First-principles data

diamond-cubic Ge, vacancy-C pair (VGe–CGe), at the measured lattice, charge -1, spin 1/2, about Cs symmetry, nucleus: Ge with 4 Ge at 2.44 to 2.45 Å, 6.43 Å from the atom with the most spin
functional: r2SCAN on HSE06 geometries
remark: sensitive to the k-mesh; the isotropic part lacks core polarization
isotropic ⁷³Ge hyperfine coupling a: -2.38 MHz
axial ⁷³Ge hyperfine coupling b (A∥ = a + 2b): -0.69 MHz